bilayer of α-In2Se3-type In2S3 (fourfold side down) in AbBcA CaAbC stacking, sites lettered from the bottom, anions in capitals by rev-vdW-DF2 (remark: not checked against measurements; rough, as the gap is nearly or fully closed; a layer's own planes slip at some shifts, so it may keep its form only by symmetry; sensitive to the choice of valence shells) -> energy relative to AbBcA BcCaB stacking 5 meV per unit cell, interlayer spacing between the facing atomic planes 2.988 Å
bilayer of α-In2Se3-type Ga2Se3 (fourfold side down) with its upper layer shifted 5/6 of the cell's long diagonal from AbBcA AbBcA stacking, sites lettered from the bottom, anions in capitals, AbBcA BcCaB is at 1/3 by r2SCAN+rVV10 (remark: not checked against measurements) -> energy relative to AbBcA BcCaB stacking 43.88 meV per unit cell, interlayer spacing between the facing atomic planes 3.564 Å, electrostatic potential step (vacuum above minus below) -2472.8 mV
bilayer of α-In2Se3-type Ga2S3 (fourfold side down) with its upper layer shifted 1/6 of the cell's long diagonal from AbBcA AbBcA stacking, sites lettered from the bottom, anions in capitals, AbBcA BcCaB is at 1/3 by r2SCAN+rVV10 (remark: not checked against measurements) -> energy relative to AbBcA BcCaB stacking 40.10 meV per unit cell, interlayer spacing between the facing atomic planes 3.443 Å, electrostatic potential step (vacuum above minus below) -3112.4 mV
bilayer of α-In2Se3 (fourfold side down) midway between AbBcA BcCaB and AbBcA CaAbC stacking, sites lettered from the bottom, anions in capitals by optB86b-vdW (remark: not checked against measurements; rough, as the gap is nearly or fully closed; a layer's own planes slip at some shifts, so it may keep its form only by symmetry; sensitive to the choice of valence shells) -> energy relative to AbBcA BcCaB stacking 29.11 meV per unit cell, interlayer spacing between the facing atomic planes 3.114 Å